According to r2SCAN, Y2CuP2O in C2/m has an average phonon wavenumber of 232 1/cm, a Debye temp. (from avg. phonon frequency) of 446 K, a maximum phonon gap width Δω_max of 31 1/cm, a ZPE of 43.2 meV per atom and a c_v at 298 K of 0.415 J g⁻¹ K⁻¹. According to r2SCAN+U, iron(III) oxyfluoride in Pnma (at 300 K) has a cutoff frequency for 50% of the phonon heat transport of 78 1/cm and a cutoff frequency for 90% of the phonon heat transport of 272 1/cm.